Relaxed structures from a DFT study of these cases:
- an O vacancy with added 2 F near the interface of Al2O3 on In0.5Ga0.5As(110)
- an O vacancy near the interface of Al2O3 on In0.5Ga0.5As(110)

They can include metastable forms and reference structures, such as a clean host or a free molecule. Learned potentials proposed many of the starting structures, and made any amorphous part.

A periodic cell (Al60As54F2Ga30H4In24O89), relaxed in HSE06:
263
Lattice="11.849 0 0 0 12.4576 0 0.4713 -0.3127 30.4117" pbc="T T T"
As 1.641 4.118 0.133
As 1.593 8.227 0.187
As 7.349 8.23 0.157
As 1.599 12.435 0.314
As 7.804 4.082 0.4
Ga 3.071 6.197 0.475
Ga 9.067 1.854 0.631
Ga 8.879 6.41 0.637
Ga 8.935 9.989 0.72
Ga 2.708 10.299 0.798
As 7.734 12.245 0.816
Ga 2.742 2.085 0.859
H 8.545 12.258 2.099
In 0.207 4.137 2.333
In 0.248 8.228 2.43
In 6.044 8.227 2.435
In 6.096 4.173 2.456
As 10.421 6.201 2.529
In 0.147 12.366 2.49
As 10.478 2.04 2.608
As 4.444 2.131 2.607
As 4.427 6.182 2.556
As 4.398 10.275 2.572
As 10.433 10.251 2.637
In 5.827 12.416 2.667
As 1.674 4.165 4.547
As 1.707 -0.013 4.606
As 7.579 -0.005 4.641
Ga 8.976 2.071 4.612
As 7.633 4.155 4.576
Ga 3.108 6.202 4.63
Ga 9.009 6.232 4.578
As 1.723 8.267 4.595
As 7.607 8.289 4.552
Ga 3.053 10.357 4.649
Ga 8.967 10.363 4.636
Ga 3.043 2.099 4.671
In 11.942 4.176 6.635
As 10.356 6.254 6.636
In 6.026 8.321 6.645
In 11.938 8.334 6.635
In 6.023 0.04 6.745
In 11.944 0.035 6.666
As 4.422 2.11 6.729
As 10.345 2.102 6.678
In 6.032 4.174 6.662
As 4.439 6.243 6.699
As 4.447 10.407 6.675
As 10.348 10.416 6.681
As 1.667 4.215 8.741
As 7.61 4.212 8.748
Ga 3.035 6.294 8.734
Ga 8.976 6.29 8.679
As 1.675 8.376 8.716
As 7.618 8.369 8.724
Ga 3.045 10.451 8.704
Ga 8.979 10.451 8.741
As 1.673 0.066 8.752
As 7.619 0.076 8.81
Ga 3.035 2.147 8.792
Ga 8.985 2.148 8.757
As 10.37 6.319 10.706
As 4.441 10.5 10.725
In 11.938 0.113 10.84
As 10.335 2.18 10.839
In 5.994 4.238 10.818
In 11.953 4.234 10.848
As 4.419 6.324 10.776
In 5.998 8.405 10.786
In 11.945 8.416 10.807
As 10.335 10.487 10.805
In 6.008 0.129 10.882
As 4.391 2.177 10.88
Ga 8.939 6.349 12.689
Ga 3.069 6.367 12.834
As 1.734 8.477 12.847
Ga 8.877 10.525 12.802
Ga 3.096 10.561 12.773
As 1.686 0.14 12.919
Ga 8.937 2.21 12.894
As 1.711 4.294 12.934
As 7.563 4.285 12.911
As 7.557 8.404 12.884
As 7.547 0.164 12.999
Ga 3.081 2.212 13.008
As 10.427 6.43 14.616
As 10.252 10.51 14.831
As 4.527 10.649 14.756
In 11.817 0.125 14.911
As 10.401 2.286 14.913
As 4.335 6.34 14.949
In 5.865 8.458 14.926
In 11.966 8.531 14.908
In 11.979 4.328 15.025
In 6.026 4.323 15.068
As 4.414 2.257 15.174
In 6.154 0.259 15.289
Ga 8.862 6.723 16.413
Ga 8.578 10.708 16.596
Ga 2.591 6.491 16.723
Ga 3.065 10.434 16.675
As 1.61 -0.019 16.907
As 7.982 4.446 16.915
Ga 2.745 2.119 17.075
As 1.453 8.602 17.098
As 7.39 8.565 17.09
Ga 9.459 2.239 17.195
As 1.383 4.342 17.339
As 7.756 0.365 17.48
F 10.442 7.525 17.506
H 4.051 10.509 17.891
H 7.158 4.71 18.15
O 3.592 6.555 18.346
F 10.363 9.77 18.549
O 10.658 2.925 18.578
O 3.311 1.496 18.88
O 10.496 0.374 19.073
O 5.082 3.996 19.165
Al 10.343 7.916 19.172
Al 2.095 0.064 19.295
Al 11.335 4.519 19.34
Al 3.872 5.206 19.418
O 10.243 5.922 19.403
Al 10.912 11.234 19.389
O 5.122 8.975 19.521
O 5.55 12.063 19.475
Al 3.882 7.774 19.59
Al 7.022 8.616 19.719
O 0.75 11.034 19.703
O 8.694 7.813 19.84
Al 11.107 1.752 19.971
Al 4.104 2.584 20.007
O 7.325 10.235 20.145
Al 4.902 10.655 20.158
O 3.128 11.176 20.235
O 1.066 1.271 20.294
O 2.878 4.004 20.256
O 2.335 8.248 20.384
O 6.021 2.269 20.538
Al 6.27 3.974 20.495
O 0.827 5.576 20.523
Al 8.89 6.187 20.505
O 4.554 6.439 20.533
Al 1.87 9.989 20.51
Al 6.301 0.559 20.629
O 7.342 5.373 20.61
O 11.401 8.296 20.598
O 10.932 3.558 20.863
O 10.117 10.713 20.906
Al 0.923 7.253 21.038
O 8.001 0.33 21.17
Al 8.407 11.03 21.165
O 6.718 7.899 21.443
Al 1.793 4.494 21.552
O 10.602 1.115 21.708
O 3.583 2.02 21.67
Al 5.928 6.302 21.653
Al 1.888 1.681 21.785
O 5.458 4.47 21.972
Al 11.179 9.8 21.987
O 5.068 10.183 21.98
O 5.347 0.33 22.076
O 9.719 5.91 22.086
O 1.166 9.798 22.137
Al 8.938 1.304 22.272
Al 10.163 4.146 22.332
O 1.216 3.109 22.544
Al 6.521 9.283 22.558
O 8.713 3.05 22.664
O 7.899 10.415 22.72
O 2.68 5.358 22.786
O 0.605 6.978 22.812
O 1.436 0.4 22.944
Al 11.481 0.32 23.016
Al 4.883 1.854 22.981
Al 10.671 7.057 23.128
Al 4.766 11.517 23.149
O 5.214 6.526 23.228
O 10.441 8.776 23.21
O 11.081 11.144 23.341
Al 4.385 4.947 23.407
Al 1.948 9.56 23.715
O 8.994 0.395 23.808
O 11.163 4.32 23.768
O 2.9 8.094 23.866
O 6.452 1.832 23.954
Al 2.016 6.516 24
O 4.101 0.625 24.142
O 4.307 3.311 24.054
O 3.202 10.79 24.098
Al 7.567 3.168 24.171
O 6.113 8.685 24.181
O 6.168 11.531 24.204
O 11.302 1.503 24.325
Al 0.555 2.946 24.293
Al 7.913 11.415 24.287
Al 4.55 7.606 24.424
Al 2.359 0.476 24.475
Al 10.716 9.959 24.644
O 6.902 4.628 24.703
O 10.196 6.655 24.747
O 0.702 9.583 24.934
O 2.1 2.149 24.969
O 3.634 5.946 24.966
O 8.896 10.175 25.078
Al 9.737 1.314 25.165
Al 5.847 0.472 25.303
Al 11.269 5.241 25.335
O 8.848 2.822 25.372
O 0.951 6.286 25.459
Al 3.713 2.708 25.588
O 7.579 0.146 25.933
O 12.13 3.736 25.883
Al 6.577 8.437 25.887
Al 3.32 10.912 25.932
O 2.079 12.167 26.032
O 7.544 6.926 26.078
Al 9.29 6.927 26.242
O 4.848 8.095 26.152
Al 6.859 5.229 26.316
O 4.902 11.386 26.343
O 4.974 1.687 26.37
O 10.804 10.183 26.444
Al 3.814 5.526 26.691
O 3.018 3.903 26.76
O 10.195 5.513 26.816
O 2.54 9.606 26.818
Al 0.681 9.833 26.791
O 10.129 1.308 26.854
Al 9.006 9.972 26.866
O 7.133 9.713 26.968
O 5.4 5.349 27.14
Al 8.994 2.948 27.166
Al 1.213 6.716 27.198
Al 1.355 3.574 27.288
O 9.456 8.253 27.375
O 7.746 4.206 27.49
O 2.927 6.872 27.482
Al 3.757 8.477 27.534
O 12.178 8.17 27.622
Al 7.881 0.193 27.68
Al 5.744 10.632 27.716
Al 1.783 0.221 27.815
O 0.969 1.877 27.825
O 0.751 5.167 27.981
O 0.533 11.365 27.965
O 9.083 11.378 27.999
Al 4.955 1.101 28.116
Al 11.113 1.747 28.237
O 8.012 1.858 28.193
O 6.267 -0.234 28.34
O 3.395 0.445 28.299
O 10.409 3.382 28.333
Al 10.87 5.089 28.396
O 4.724 9.497 28.52
Al 10.708 8.16 28.671
Al 6.95 3.205 28.83
Al 10.747 11.39 28.77
O 5.433 2.467 29.043
O 10.536 6.501 29.383
O 10.706 0.613 29.493
O 10.605 9.737 29.506
H 4.616 5.9 29.738

A periodic cell (Al60As54F2Ga30H4In24O89), relaxed in HSE06:
263
Lattice="11.849 0 0 0 12.4576 0 0.4713 -0.3127 30.4117" pbc="T T T"
As 1.675 4.153 0.123
As 7.348 8.25 0.171
As 1.633 8.252 0.176
As 1.659 0.012 0.284
As 7.793 4.119 0.407
Ga 3.11 6.224 0.468
Ga 9.051 1.883 0.638
Ga 8.881 6.431 0.643
Ga 8.939 9.998 0.726
Ga 2.798 2.127 0.836
Ga 2.751 10.319 0.786
As 7.732 12.262 0.815
H 8.561 12.273 2.087
In 0.234 4.163 2.323
In 0.275 8.25 2.417
In 6.119 4.205 2.479
As 10.443 6.226 2.528
In 6.061 8.251 2.453
In 0.179 12.401 2.456
As 10.496 2.067 2.598
As 4.472 2.159 2.614
As 4.446 6.207 2.566
As 4.419 10.303 2.583
As 10.464 10.28 2.622
In 5.851 -0.016 2.683
As 1.694 4.186 4.547
As 1.727 0.011 4.591
As 7.614 0.017 4.648
Ga 9.013 2.092 4.62
As 7.669 4.178 4.592
Ga 3.127 6.223 4.637
Ga 9.046 6.255 4.596
As 1.741 8.288 4.596
As 7.644 8.313 4.556
Ga 9.007 10.387 4.634
Ga 3.066 2.123 4.672
Ga 3.071 10.379 4.655
In 0.121 4.196 6.641
In 0.119 8.35 6.647
In 6.06 8.339 6.646
In 0.128 0.056 6.663
In 6.054 0.057 6.749
As 4.455 2.13 6.728
As 10.374 2.121 6.694
In 6.069 4.195 6.679
As 4.471 6.262 6.703
As 10.383 6.273 6.671
As 4.476 10.425 6.678
As 10.382 10.435 6.685
As 1.712 0.084 8.749
As 1.702 4.232 8.742
Ga 3.074 6.308 8.743
Ga 9.014 6.306 8.734
As 1.711 8.389 8.727
As 7.653 8.383 8.727
Ga 3.082 10.465 8.714
Ga 9.013 10.467 8.748
As 7.65 0.089 8.816
Ga 3.075 2.166 8.794
Ga 9.016 2.163 8.78
As 7.643 4.23 8.774
As 4.475 10.505 10.741
In 11.975 0.129 10.835
In 11.987 4.249 10.846
As 4.451 6.333 10.795
As 10.402 6.334 10.783
In 6.037 8.409 10.787
In 11.986 8.424 10.824
As 10.379 10.498 10.807
In 6.039 0.138 10.887
As 4.434 2.196 10.883
As 10.371 2.195 10.864
In 6.045 4.259 10.859
Ga 9.012 6.368 12.817
Ga 8.927 10.534 12.807
Ga 3.124 10.562 12.787
As 1.719 0.145 12.917
Ga 8.983 2.231 12.935
As 1.734 4.295 12.932
Ga 3.098 6.366 12.856
As 7.614 8.416 12.871
As 1.759 8.479 12.877
As 7.604 0.178 12.986
Ga 3.113 2.221 12.999
As 7.618 4.307 12.958
As 4.587 10.65 14.748
As 10.466 6.454 14.81
In 11.841 0.126 14.899
In 5.905 8.439 14.869
As 10.26 10.519 14.86
As 10.422 2.281 14.989
In 12.011 4.324 15.026
As 4.388 6.326 14.956
In 12.009 8.565 14.958
As 4.476 2.272 15.141
In 6.11 4.328 15.136
In 6.198 0.271 15.244
Ga 8.559 10.686 16.62
Ga 2.645 6.533 16.717
Ga 8.957 6.692 16.697
Ga 3.151 10.476 16.683
As 1.656 0.006 16.88
Ga 2.808 2.129 17.006
As 8.026 4.387 17.018
As 7.357 8.525 17.057
As 1.53 8.658 17.123
Ga 9.573 2.172 17.329
As 1.472 4.354 17.294
As 7.742 0.363 17.475
H 4.156 10.658 17.906
F 10.311 7.652 17.984
H 7.152 4.598 18.235
O 3.547 6.58 18.399
F 10.472 10.069 18.416
O 10.871 2.866 18.614
O 3.407 1.428 18.849
O 10.559 0.487 19.055
O 4.892 4.02 19.207
Al 2.147 0.101 19.26
Al 11.432 4.503 19.251
O 9.896 5.227 19.292
Al 9.775 8.604 19.366
Al 11.001 11.386 19.434
Al 3.668 5.219 19.505
Al 3.828 7.79 19.637
O 5.135 8.973 19.607
Al 7.016 8.461 19.668
O 8.295 9.721 19.716
O 0.846 11.143 19.695
O 8.491 7.413 19.752
Al 11.304 1.772 19.991
Al 3.959 2.618 20.003
O 6.373 11.408 20.091
O 1.193 1.27 20.321
O 2.654 3.967 20.27
O 0.751 5.743 20.345
O 3.232 11.23 20.254
O 5.981 2.199 20.365
Al 8.841 5.888 20.416
O 2.263 8.344 20.366
Al 4.884 10.569 20.374
Al 6.131 3.916 20.476
O 4.434 6.44 20.604
O 11.158 8.471 20.616
Al 1.896 10.085 20.555
Al 6.394 0.573 20.725
O 7.205 5.274 20.743
Al 8.245 11.067 20.817
O 11.43 3.633 20.938
Al 0.741 7.39 20.914
O 10.131 10.914 20.91
O 8.113 0.424 21.098
O 6.624 7.904 21.432
Al 1.435 4.448 21.503
O 10.749 1.186 21.715
O 3.587 2.015 21.662
Al 5.862 6.247 21.661
Al 1.912 1.658 21.875
O 5.247 4.337 21.944
O 9.757 5.86 21.997
Al 11.091 9.878 21.989
O 5.339 0.351 22.077
O 1.118 9.874 22.134
O 4.976 10.152 22.146
Al 9.072 1.323 22.209
Al 10.307 4.15 22.272
O 7.768 10.389 22.434
O 8.841 3.071 22.563
Al 6.431 9.199 22.6
O 1.262 3.029 22.7
O 2.465 5.34 22.707
O 0.5 7.052 22.709
O 1.444 0.356 23
Al 4.851 1.94 22.977
Al 11.498 0.334 23.089
Al 10.579 7.086 23.069
O 5.133 6.445 23.23
O 10.366 8.813 23.208
Al 4.153 4.917 23.321
Al 4.787 11.582 23.265
O 11.043 11.165 23.366
O 8.959 0.378 23.704
Al 1.919 9.596 23.706
O 11.203 4.316 23.756
O 2.849 8.109 23.816
O 6.495 1.964 23.872
Al 1.889 6.549 23.911
Al 7.98 11.324 23.967
O 4.113 0.667 24.123
O 4.24 3.329 24.09
Al 7.703 3.257 24.072
O 3.158 10.841 24.136
O 6.079 8.635 24.206
O 6.285 11.658 24.232
O 11.211 1.456 24.41
Al 0.524 2.87 24.378
Al 4.466 7.541 24.425
Al 2.385 0.409 24.524
O 7.09 4.728 24.594
Al 10.711 9.96 24.637
O 10.126 6.636 24.688
O 3.482 5.939 24.902
O 0.681 9.583 24.934
O 8.864 10.22 24.992
O 2.078 2.064 25.075
Al 6.116 0.709 25.213
Al 9.545 1.199 25.235
O 8.878 2.843 25.341
Al 11.237 5.239 25.307
O 0.871 6.33 25.416
Al 3.691 2.675 25.619
O 12.104 3.744 25.91
Al 6.515 8.399 25.92
O 7.771 0.434 25.951
Al 3.286 10.862 25.988
O 7.51 6.925 26.101
O 2.045 12.11 26.078
Al 6.87 5.209 26.23
Al 9.257 6.929 26.203
O 4.79 8.029 26.151
O 5.058 1.692 26.324
O 4.887 11.218 26.322
O 10.764 10.203 26.415
Al 3.749 5.508 26.618
O 2.988 3.882 26.773
O 10.174 5.533 26.793
Al 0.645 9.842 26.798
Al 8.967 9.992 26.809
O 10.098 1.334 26.896
O 5.355 5.269 26.946
O 2.493 9.557 26.856
O 7.129 9.695 26.94
Al 8.997 2.96 27.156
Al 1.173 6.73 27.159
Al 1.328 3.575 27.314
O 9.434 8.27 27.32
O 7.717 4.2 27.453
O 2.891 6.839 27.465
O 12.136 8.177 27.614
Al 3.729 8.443 27.558
Al 7.925 0.254 27.718
Al 5.74 10.598 27.703
Al 1.765 0.221 27.842
O 0.948 1.88 27.869
O 0.728 5.19 27.973
O 0.498 11.36 27.984
O 9.064 11.378 27.978
Al 4.983 1.097 28.066
O 3.408 0.477 28.223
O 6.286 -0.236 28.259
Al 11.089 1.764 28.263
O 8.043 1.9 28.276
O 10.399 3.411 28.347
Al 10.848 5.115 28.375
O 4.746 9.44 28.53
Al 10.655 8.171 28.64
Al 6.944 3.23 28.829
Al 10.716 11.397 28.776
O 5.436 2.46 29.017
O 10.499 6.52 29.368
O 10.684 0.616 29.511
O 10.573 9.737 29.498
H 4.666 5.921 29.735
